Calculated properties

crystal & space group & case & functional & remark & overall reaction energy per atom removed [eV] \\
\hline
CuCl(110) & - & reaction Cu* + Cl* + THF(g) → Cu vacancy + CuCl(THF)(g) at a top Cu atom (originally bonded to 3 Cl), 1.60 nm² cell & rev-vdW-DF2//r2SCAN+rVV10 & not checked against measurements; the whole slab distorted, so it may not be the real surface & 1.11 \\
F-terminated α-Al$_{2}$O$_{3}$(0001) (10.2 F/nm²) & - & reaction Al* + 3 F* + 2 PEt3(g) → Al vacancy + AlF3(PEt3)2(g) at a top Al atom (originally bonded to 3 F and 3 O), on a reconstructed surface, cell area 1.37 nm² & rev-vdW-DF2//r2SCAN+rVV10 & not checked against measurements; the surface has many rebuilt forms, and lower ones may exist & 1.90 \\
β-ZrF$_{4}$(100) + 1 ZrF$_{4}$ unit & - & reaction Zr* + 4 F* + 2 CF3COOH(g) → ZrF2(CF3COO)2(g) + 2 HF(g) at the added Zr atom (originally bonded to 6 F), surface area of 1.54 nm² per cell & HSE06-D3(BJ)//r2SCAN+rVV10 & r2SCAN+rVV10 missed its lab check on which materials etch & 2.12 \\
FeCl$_{2}$(10-14) slab & - & reaction Fe* + 2 Cl* + HI(g) → Fe vacancy + FeClI(g) + HCl(g) at a top Fe atom (originally bonded to 5 Cl), surface area of 1.50 nm² per cell & RPBE//r2SCAN+rVV10 & r2SCAN+rVV10 missed its lab check on which materials etch; includes a rearrangement of the surface; its electronic state is in doubt; the vacancy's form may be peculiar to r2SCAN+rVV10 & 0.08 \\
α-AlF$_{3}$(01-12) at the hexacoordinated surface site & - & reaction Al* + 3 F* + 3 Hacnac(g) → Al vacancy + Al(acnac)3(g) + 3 HF(g) (acnac = 4-iminopent-2-en-2-olate) at a top Al atom (originally bonded to 6 F), surface area of 1.92 nm² per cell & ωB97M-V//r2SCAN+rVV10 & r2SCAN+rVV10 missed its lab check on which materials etch & 5.02 \\
chlorinated m-HfO$_{2}$(-111) with 9.2 Cl/nm² & - & reaction Hf* + 4 Cl* + 4 CH3COOH(g) → Hf vacancy + Hf(CH3COO)4(g) + 4 HCl(g) at a top Hf atom (originally bonded to 4 O and 3 Cl), surface area of 1.31 nm² per cell & RPBE//r2SCAN+rVV10 & r2SCAN+rVV10 missed its lab check on which materials etch; includes the strain of a crowded layer; may include a rearrangement of the surface & -1.93 \\
CdF$_{2}$(111) slab & - & reaction Cd* + 2 F* + 2 CO(g) → Cd vacancy + CdF2(CO)2(g) at a top Cd atom (originally bonded to 7 F), surface area of 1.50 nm² per cell & HSE06-D3(BJ)//r2SCAN+rVV10 & not checked against measurements & 3.82 \\
BaF2(111) & - & reaction Ba* + 2 F* + 2 HCOOH(g) → Ba vacancy + Ba(HCOO)2(g) + 2 HF(g) at a top Ba atom (originally bonded to 7 F), 1.48 nm² cell & rev-vdW-DF2//r2SCAN+rVV10 & r2SCAN+rVV10 missed its lab check on which materials etch & 5.23 \\
bulk crystalline CuBr & F-43m & etch reaction CuBr(s) + 2 PMe3(g) → CuBr(PMe3)2(g) & HSE06-D3(BJ)//r2SCAN+rVV10 & only r2SCAN+rVV10 has a lab check's verdict & -0.59 \\
bulk crystalline LaCl$_{3}$ & P63/m & etch reaction LaCl3(s) + 2 HI(g) → LaClI2(g) + 2 HCl(g) & rev-vdW-DF2//r2SCAN+rVV10 & only r2SCAN+rVV10 has a lab check's verdict & 3.31 \\
bulk crystalline MgO & Fm-3m & etch reaction MgO(s) + 2 HCl(g) + PEt3(g) → MgCl2(PEt3)(g) + H2O(g) & RPBE//r2SCAN+rVV10 & only r2SCAN+rVV10 has a lab check's verdict & -0.36 \\
bulk crystalline ZnF$_{2}$ & P42/mnm & etch reaction ZnF2(s) + Htfac(g) → ZnF(tfac)(g) + HF(g) (tfac = trifluoroacetylacetonate) & RPBE//r2SCAN+rVV10 & only r2SCAN+rVV10 has a lab check's verdict & 1.06 \\
HfF$_{4}$(-111) slab & - & reaction Hf* + 4 F* + 4 Al(CH3)3(g) → Hf vacancy + Hf(CH3)4(g) + 4 AlF(CH3)2(g) at a top Hf atom (originally bonded to 6 F), surface area of 1.78 nm² per cell & rev-vdW-DF2//r2SCAN+rVV10 & r2SCAN+rVV10 missed its lab check on which materials etch & 3.56 \\
MgF$_{2}$(110) slab & - & reaction Mg* + 2 F* + 2 CF3COOH(g) → Mg vacancy + Mg(CF3COO)2(g) + 2 HF(g) at a top Mg atom (originally bonded to 5 F), surface area of 1.58 nm² per cell & rev-vdW-DF2//r2SCAN+rVV10 & r2SCAN+rVV10 missed its lab check on which materials etch & 4.64 \\
fluorinated rutile SnO2(110), with 9.3 F per nm² & - & reaction Sn* + 4 F* + 2 NMe3(g) → Sn vacancy + SnF4(NMe3)2(g) at a top Sn atom (originally bonded to 5 O and 1 F), 1.29 nm² cell & r2SCAN+rVV10 & not checked against measurements; sensitive to the slab's thickness & 2.89 \\
LaF$_{3}$(0001) slab & - & reaction La* + 3 F* + NH3(g) → La vacancy + LaF2(NH2)(g) + HF(g) at a top La atom (originally bonded to 9 F), surface area of 1.33 nm² per cell & RPBE//r2SCAN+rVV10 & r2SCAN+rVV10 missed its lab check on which materials etch & 4.58 \\
fluorinated m-ZrO$_{2}$(-111) with 18.0 F/nm² & - & reaction Zr* + 4 F* + 2 pyridine(g) → Zr vacancy + ZrF4(py)2(g) (py = pyridine) at a top Zr atom (originally bonded to 6 F; already out on the surface, 6.4 Å from its lattice site), on a reconstructed surface, cell area 1.33 nm² & rev-vdW-DF2//r2SCAN+rVV10 & not checked against measurements; the surface has many rebuilt forms, and lower ones may exist; the surface is metastable, as it has a lower form & 0.10 \\
GaF$_{3}$ (01-12) facet at its site of sixfold coordination & - & reaction Ga* + 3 F* + 3 HBr(g) → Ga vacancy + GaBr3(g) + 3 HF(g) at a top Ga atom (originally bonded to 6 F), surface area of 2.01 nm² per cell & r2SCAN+rVV10 & this method missed its lab check on which materials etch & 3.10 \\
bulk crystalline MnCl$_{2}$ & R-3m & etch reaction MnCl2(s) + H(Me2amd)(g) → MnCl(Me2amd)(g) + HCl(g) (Me2amd = N,N'-dimethylacetamidinate) & RPBE//r2SCAN+rVV10 & only r2SCAN+rVV10 has a lab check's verdict & 1.36 \\
adatom-bearing Ni(111) & - & reaction Ni* + 2 HCl(g) + 2 pyridine(g) → NiCl2(py)2(g) + H2(g) (py = pyridine) at the added Ni atom (originally bonded to 3 Ni), surface area of 1.30 nm² per cell & r2SCAN+rVV10 & not checked against measurements; a structure isn't fully relaxed; another spin state is close in energy & -2.94 \\
β-PbF$_{2}$ (111) surface & - & reaction Pb* + 2 F* + TMEDA(g) → Pb vacancy + PbF2(TMEDA)(g) (TMEDA = tetramethylethylenediamine) at a top Pb atom (originally bonded to 7 F), surface area of 1.35 nm² per cell & rev-vdW-DF2//r2SCAN+rVV10 & not checked against measurements; the vacancy's form may be peculiar to r2SCAN+rVV10 & 2.01 \\
bulk SnF4 & I4/mmm & etch reaction SnF4(s) + 2 N2H4(g) → SnF4(N2H4)2(g) & HSE06-D3(BJ)//r2SCAN+rVV10 & only r2SCAN+rVV10 has a lab check's verdict & -0.81 \\
bulk InF3 & R-3c & etch reaction InF3(s) + 2 Hdmae(g) → InF(dmae)2(g) + 2 HF(g) (dmae = 2-dimethylaminoethoxide) & HSE06-D3(BJ)//r2SCAN+rVV10 & only r2SCAN+rVV10 has a lab check's verdict & 2.07 \\
SrF$_{2}$(111) slab & - & reaction Sr* + 2 F* + iPrOH(g) → Sr vacancy + SrF(OiPr)(g) + HF(g) at a top Sr atom (originally bonded to 7 F), surface area of 1.29 nm² per cell & ωB97M-V//r2SCAN+rVV10 & r2SCAN+rVV10 missed its lab check on which materials etch & 7.56 \\
F-terminated bixbyite Y$_{2}$O$_{3}$(111) (3.1 F nm⁻²) & - & reaction Y* + 3 F* + H2(g) → Y vacancy + YHF2(g) + HF(g) at a top Y atom (originally bonded to 3 O and 3 F), surface area of 1.94 nm² per cell & r2SCAN+rVV10 & this method missed its lab check on which materials etch & 11.14 \\
CoF$_{2}$(110) slab & - & reaction Co* + 2 F* + 2 SiCl4(g) → Co vacancy + CoCl2(g) + 2 SiFCl3(g) at a top Co atom (originally bonded to 5 F), surface area of 1.25 nm² per cell & RPBE//r2SCAN+rVV10 & r2SCAN+rVV10 missed its lab check on which materials etch; its electronic state is in doubt & 0.05 \\
bulk crystalline NiO & Fm-3m & etch reaction NiO(s) + 2 HCl(g) + TMEDA(g) → NiCl2(TMEDA)(g) + H2O(g) (TMEDA = tetramethylethylenediamine) & HSE06-D3(BJ)//r2SCAN+rVV10 & only r2SCAN+rVV10 has a lab check's verdict & -1.44 \\
LiF(100) slab & - & reaction Li* + F* + CH3SH(g) → Li vacancy + Li(SCH3)(g) + HF(g) at a top Li atom (originally bonded to 5 F), surface area of 1.18 nm² per cell & HSE06-D3(BJ)//r2SCAN+rVV10 & r2SCAN+rVV10 missed its lab check on which materials etch & 4.95 \\
CoCl$_{2}$(10-14) with an extra CoCl$_{2}$ formula unit & - & reaction Co* + 2 Cl* + C2H6(g) → CoCl(C2H5)(g) + HCl(g) at the added Co atom (originally bonded to 4 Cl), surface area of 1.49 nm² per cell & HSE06-D3(BJ)//r2SCAN+rVV10 & r2SCAN+rVV10 missed its lab check on which materials etch; another spin state is close in energy & 3.40 \\
bulk crystalline GeO$_{2}$ & P42/mnm & etch reaction GeO2(s) + 4 Hhfac(g) → Ge(hfac)4(g) + 2 H2O(g) & HSE06-D3(BJ)//r2SCAN+rVV10 & only r2SCAN+rVV10 has a lab check's verdict & 1.57 \\
non-crystalline HfOF$_{2}$ & - & reaction Hf* + 4 F* + SiH4(g) → Hf vacancy + HfHF3(g) + SiH3F(g) at a top Hf atom (originally bonded to 6 F), surface area of 1.39 nm² per cell & ωB97M-V//r2SCAN+rVV10 & r2SCAN+rVV10 missed its lab check on which materials etch; one site of one small amorphous model & 3.96 \\
bulk crystalline MgCl$_{2}$ & R-3m & etch reaction MgCl2(s) + Htfac(g) → MgCl(tfac)(g) + HCl(g) (tfac = trifluoroacetylacetonate) & rev-vdW-DF2//r2SCAN+rVV10 & only r2SCAN+rVV10 has a lab check's verdict & 1.82 \\